Calculated properties

- ordered SrCuSi0.5Ge0.5 [Pmm2]: r²SCAN density of states N(E) averaged over approximately EF ± 0.2 eV 0.535 states/eV per atom
- CsCl-type CaPd: PBE density of states N(E) averaged over approximately EF ± 0.2 eV 0.390 states/eV per atom, polycrystalline shear modulus in the Voigt-Reuss-Hill approximation 20.77 GPa, isotropic Young's modulus in the Voigt–Reuss–Hill (VRH) scheme 55.38 GPa, stiffness matrix element C11 74.72 GPa, stiffness matrix element C12 45.47 GPa, stiffness matrix element C44 26.28 GPa
- NbCrN2 [P4/mmm]: PBEsol density of states N(E) averaged over approximately EF ± 0.2 eV 0.457 states/eV per atom, avg. Fermi velocity vF 5.921 10⁵ m/s, spin polarisation near the Fermi level 3.39 %, highest spin magnetic moment among all atomic sites 2.370 Bohr magnetons
- Ti3MoSi4 [Pm], +1% uniaxial strain along [010]: PBEsol density of states N(E) averaged over approximately EF ± 0.2 eV 0.632 states/eV per atom
- TaSiCSn [Pmm2], -0.5% uniaxial strain along [001]: PBEsol density of states N(E) averaged over approximately EF ± 0.2 eV 0.633 states/eV per atom
- Sb2GaP3 [Imm2], on the lattice of In2GaP3: RPBE+D3 density of states N(E) averaged over approximately EF ± 0.2 eV 0.518 states/eV per atom
- TaMoSTe3 [P3m1], +2.25% shear strain between [1-100] and [0001]: LDA+SOC density of states N(E) averaged over approximately EF ± 0.2 eV 0.550 states/eV per atom
- Nb2Cr2CN [P4mm], +3% uniaxial strain along [100], other dimensions held: PBE density of states N(E) averaged over approximately EF ± 0.2 eV 0.463 states/eV per atom, strain energy per atom 15.65 meV atom⁻¹, uniaxial stress (tension positive) 13.86 GPa
- VAg3 [Pm-3m]: r²SCAN density of states N(E) averaged over approximately EF ± 0.2 eV 0.464 states/eV per atom, avg. Fermi velocity vF 3.836 10⁵ m/s, spin polarisation near the Fermi level 19.32 %, highest spin magnetic moment among all atomic sites 2.670 Bohr magnetons
- Sc2ZrAs2Se2 [Pmmm], -1% biaxial strain in the (001) plane: LDA density of states N(E) averaged over approximately EF ± 0.2 eV 0.373 states/eV per atom, strain energy per atom 3.643 meV atom⁻¹, average in-plane stress (σxx + σyy)/2 (tensile > 0) -2.698 GPa
- LiNbS3 [R-3c], at 16 GPa: TPSS density of states N(E) averaged over approximately EF ± 0.2 eV 0.102 states/eV per atom
- TiMo3N2 [Imm2]: LDA density of states N(E) averaged over approximately EF ± 0.2 eV 0.405 states/eV per atom
- Mo2GaC MAX phase, +1.2% biaxial strain in the (0001) plane: LDA (VWN) density of states N(E) averaged over approximately EF ± 0.2 eV 0.583 states/eV per atom
- niobium phosphide [Fm-3m]: PBE density of states N(E) averaged over approximately EF ± 0.2 eV 0.735 states/eV per atom
- HfNbCr2Mo4 [P4/mmm], +2% uniaxial strain along [001], other dimensions held: PBEsol (remark: doubtful: the average over energy may be far from the value at the Fermi level itself, and can even change the other way) density of states N(E) averaged over approximately EF ± 0.2 eV 0.715 states/eV per atom
- GeSi3C3Sn [P3m1], at 3 GPa: GFN1-xTB (tight binding) density of states N(E) averaged over approximately EF ± 0.2 eV 0.393 states/eV per atom